| formula | space group | system | functional | remark | result |
|---|---|---|---|---|---|
| A15 Ta3Au | Pm-3n | Pb substituting for Ta, 1 in 24 | DFT-PBEsol | doubtful: the average over energy may be far from the value at the Fermi level itself, and can even change the other way | electronic DOS in a window of about ±0.4 eV centered on the Fermi energy 0.974 states/eV per atom |
| V6CrOs5 | Immm | - | r2SCAN+rVV10 | - | electronic DOS in a window of about ±0.4 eV centered on the Fermi energy 0.975 states/eV per atom |
| LaAu4AgGa2 | R-3m | - | DFT-HSE06 | doubtful | electronic DOS in a window of about ±0.4 eV centered on the Fermi energy 0.304 states/eV per atom |
| V2MoB6 | P6/mmm | Ti-for-vanadium substitution (Ti_V), substitution level 1/6 | DFT-r2SCAN | - | electronic DOS in a window of about ±0.4 eV centered on the Fermi energy 0.378 states/eV per atom |
| Mn4Co5Ni | P4/mmm | neutral Ni-on-Mn antisite defect (Ni_Mn) (14-fold site), 40-atom host supercell | DFT-PBEsol | - | electronic DOS in a window of about ±0.4 eV centered on the Fermi energy 1.211 states/eV per atom; spin polarization ratio near the Fermi energy 15.57 %; net spin magnetization integrated over the cell 67.17 μB; largest single-site spin moment (m_max) 2.759 μB |
| LaPd2Au | Pmma | - | r2SCAN+D3(BJ) | - | electronic DOS in a window of about ±0.4 eV centered on the Fermi energy 0.357 states/eV per atom |
| Ca2RhPdSn4 | Amm2 | neutral Ca-on-Rh antisite defect (Ca_Rh), 32-atom host supercell | DFT-r2SCAN | - | electronic DOS in a window of about ±0.4 eV centered on the Fermi energy 0.384 states/eV per atom |
| Mg5Rh2Pt | Pbam | Co-for-Pt substitution (Co_Pt), substitution level 1/4 | DFT-r2SCAN | - | electronic DOS in a window of about ±0.4 eV centered on the Fermi energy 0.383 states/eV per atom |
| YScMn2CSi2 | Cm | Ni-for-Mn substitution (Ni_Mn) (site 1 of 2), substitution level 1/8 | DFT-PBEsol | - | electronic DOS in a window of about ±0.4 eV centered on the Fermi energy 0.679 states/eV per atom; spin polarization ratio near the Fermi energy -1.37 %; net spin magnetization integrated over the cell 0.500 μB; largest single-site spin moment (m_max) 0.169 μB |
| HfTaSe3Te | P3m1 | I-for-Te substitution (I_Te), substitution level 1/4 | rVV10 | - | electronic DOS in a window of about ±0.4 eV centered on the Fermi energy 0.379 states/eV per atom |
| Ti8Si2C3N | Cm | - | DFT-HSE06 | - | electronic DOS in a window of about ±0.4 eV centered on the Fermi energy 0.322 states/eV per atom; excess enthalpy over a mechanical mixture of Cmcm Ti4SiN2 and Cmcm Ti4SiC2 -7.910 meV/atom |
| Hf3Si | Pm-3n | Ge substituting for Si, 12.5% Ge | MS1 | - | electronic DOS in a window of about ±0.4 eV centered on the Fermi energy 1.040 states/eV per atom |
| HfTa3C2 | P-3m1 | Sc substituting for Hf, 1 in 6 | DFT-PBEsol | - | electronic DOS in a window of about ±0.4 eV centered on the Fermi energy 0.562 states/eV per atom |
| Ca2PtAl3 | R-3m | neutral Ca-on-Al antisite defect (Ca_Al), 24-atom host supercell | r2SCAN+SOC | - | electronic DOS in a window of about ±0.4 eV centered on the Fermi energy 0.432 states/eV per atom |
| ScTaAl4 | F-43m | - | OFR2 | - | electronic DOS in a window of about ±0.4 eV centered on the Fermi energy 0.295 states/eV per atom |
| ZrTiSe4 | P2/m | Na-for-Ti substitution (Na_Ti), 25% Na doping | DFT (LDA) | - | electronic DOS in a window of about ±0.4 eV centered on the Fermi energy 0.417 states/eV per atom |